Task: estimate the r2SCAN result for substitutional S on the Sc site at the Σ5 (310)[001] symmetric tilt grain boundary in L1₂-ordered Al3Sc (substitutional at a Sc site 0.9 Å from the GB plane, one solute per 1.06 nm²) (remark: not checked against measurements; the solute relaxes over 1 Å off that site).
Answer: solute segregation energy, referenced to a substitutional site in bulk Al3Sc (negative values favour segregation) -1.35 eV

Q: What does r2SCAN give for Cu-for-Al substitution at the CSL interface of Al3Sc(111) and WC-type TaN(0001) (Ta-terminated) (A = 0.87 nm² per solute, coincidence lattice of 1:4 surface meshes, azimuthal rotation 0°, TaN strained by -1.6% and -1.6%) (remark: not checked against measurements; an idealized interface, with no sites tried inside the TaN)?
A: The energy change on moving the solute from a substitutional site in bulk Al3Sc to the most stable segregation site is 0.29 eV.